How well do first-principles methods describe Cr3Si-type Nb3Al?

### Density
| source | value | notes |
|---|---|---|
| LDA | 7.62 g/cm³ | calculated |
| PBE | 7.24 g/cm³ | calculated |
| PBEsol | 7.474 g/cm³ | calculated |
| r2SCAN | 7.29 g/cm³ | calculated |
| r²SCAN+rVV10 | 7.34 g/cm³ | calculated |
| measured | 7.29 g/cm³ | - |
| measured | 7.3 g/cm³ | A15 |
| measured | 7.272 g/cm³ | X-ray |
| measured | 7.2 g/cm³ | - |